{"formula": "SnNi2La2SiAs2", "sg": "P4mm, No. 99", "case": "(001) in-plane biaxial strain of +0.5%", "xc": "DFT (PBEsol)", "density of states within about 0.2 eV of the Fermi energy [states/eV per atom]": 0.627, "E_strained − E_unstrained [meV per atom]": 0.487, "mean biaxial stress (tension positive) [GPa]": 0.753}
{"formula": "TaNb3Pt2Si4", "sg": "Cm", "xc": "DFT (PBEsol)", "density of states within about 0.2 eV of the Fermi energy [states/eV per atom]": 0.346}
{"formula": "InAuAgBa2", "sg": "Imm2, No. 44", "case": "+2.4% uniaxial deformation along [010]", "xc": "vdW-DF2", "remark": "doubtful: it relaxed to a cell whose proportions differ from the given one's by over 8%", "density of states within about 0.2 eV of the Fermi energy [states/eV per atom]": 0.768, "E_strained − E_unstrained [meV per atom]": 1.579, "uniaxial stress σ (positive in tension) [GPa]": 0.609}
{"formula": "Al5CuIrMo", "sg": "P3m1, No. 156", "xc": "rev-vdW-DF2", "density of states within about 0.2 eV of the Fermi energy [states/eV per atom]": 0.565}
{"formula": "CuHfZr", "sg": "P4/nmm, No. 129", "xc": "MS-PBEl", "density of states within about 0.2 eV of the Fermi energy [states/eV per atom]": 0.557}
{"formula": "CuNiO6", "sg": "R-3, No. 148", "xc": "DFT (PBEsol)", "density of states within about 0.2 eV of the Fermi energy [states/eV per atom]": 0.786}
{"formula": "CuPdSrGe2", "sg": "I-4m2, No. 119", "xc": "DFT (LDA)", "density of states within about 0.2 eV of the Fermi energy [states/eV per atom]": 0.473}
{"formula": "Hg2U", "sg": "P6/mmm, No. 191", "xc": "PBEsol+SOC", "density of states within about 0.2 eV of the Fermi energy [states/eV per atom]": 1.612, "maximum site-projected spin moment [μ_B]": 2.656, "magnitude of the largest atomic orbital magnetic moment [μ_B]": 1.952}